At the DFT (r2SCAN) level, an In atom (neighbours O at 2.12, 2.14, 2.15, 2.20, 2.21 and 2.22 Å; nearest metal Ga at 3.15 Å; 2.69 Å from the defect) at interstitial H (charge +1; as a hydroxyl; nearest metals In at 2.5 Å, In at 2.7 Å, Ga at 2.7 Å, In at 2.7 Å and In at 2.9 Å) in indium gallium oxide (amorphous, 2 In per 1 Ga) (remark: such values missed their lab check, which had only other elements; a learned potential made the glass; the sign means little, as η is near 1) shows a C_Q(¹¹⁵In) of -141 MHz and an electric field gradient asymmetry parameter of 0.99. According to LAK on r2SCAN geometries, an In atom (bonded to 4 O at 2.04 to 2.17 Å) in indium zinc oxide (amorphous, 5 In per 1 Zn) (defect-free, quenched sample 4) (remark: such values missed their lab check, which had only other elements; a learned potential made the glass) has a C_Q(¹¹⁵In) of -308 MHz.